DFT results

1. Zr₂TiO₆ (P6̄2m), (101̄0) slab: r²SCAN surface energy 0.62 J/m²
2. HfFeP (P6̄2m), (202̄1) slab: r²SCAN surface energy 1.99 J/m²
3. Y₈CoPd₇Sb₈ (F4̄3m), (310) slab, nonmagnetic calculation: r²SCAN+rVV10 surface energy 1.45 J/m²
4. Cs₄SrCdTe₄ (I222), (010) slab: r²SCAN+rVV10 surface energy 0.18 J/m²
5. CaBe(CO₃)₂ (C222₁), (112) slab: r²SCAN surface energy 0.54 J/m²
6. AlTi₄N₃ (P6₃/mmc), (101̄2) slab: r²SCAN surface energy 2.16 J/m²
7. VS2 (I-4m2), (111) surface: r²SCAN+rVV10 (remark: perhaps lowered by a distortion) surface energy 0.49 J/m²
8. BaTiS₃ (Cc), (130) slab: r²SCAN surface energy 0.43 J/m²
9. BiGaO₃ (Cm), (021) slab: r²SCAN surface energy 0.94 J/m²
10. K₁₆LiV₈Mn₇H₄₈ (Fm3̄m), (100) slab: r²SCAN+rVV10 surface energy 0.59 J/m²
11. CsFeMoO5 (P31), (10-10) surface: r²SCAN surface energy 0.17 J/m²
12. TiMnH (Pmma), (301) slab: r²SCAN surface energy 1.86 J/m²
13. BaB₂C₂ (I4/mcm), (001) slab: r²SCAN surface energy 0.94 J/m²
14. Ca₃Ni₄B₄N₃ (I4/mmm), (001) slab, nonmagnetic calculation: r²SCAN surface energy 0.78 J/m²
15. MnFe₆In₄TiO₁₈ (P2₁2₁2), (001) slab: r²SCAN+U surface energy 1.28 J/m²
16. Nb2V5CrBeB4 (P4/mcc), (102) surface, no spin: r²SCAN surface energy 3.36 J/m²
17. MnCu₄Ga (P3̄m1), (0001) slab: r²SCAN surface energy 1.05 J/m²
18. AsF₅ (P6₃/mmc), (213̄1) slab: r²SCAN+rVV10 surface energy 0.11 J/m²
19. SiPN₃ (Cc), (110) slab: r²SCAN (remark: may be polar) surface energy 1.85 J/m²
20. MoFe₂Ga₄ (I4/mmm), (100) slab: r²SCAN surface energy 1.73 J/m²
21. Mn₈CuAl₃B₈ (P2/m), (221̄) slab: r²SCAN surface energy 2.08 J/m²
22. ZrO₂ (P4₂/nmc), (102) slab: r²SCAN surface energy 1.45 J/m² [measured: ZrO2 (tetragonal, P42/nmc): mean surface energy 0.9 J/m² (nanostructure, surface enthalpy, nanocrystalline samples, area from XRD crystallite size, oxide melt solution calorimetry)]
23. TaNb₃Be₄B₄ (P6̄m2), (101̄1) slab: r²SCAN surface energy 3.71 J/m²
24. WOs₃ (P6₃/mmc), (101̄0) slab: r²SCAN surface energy 3.16 J/m²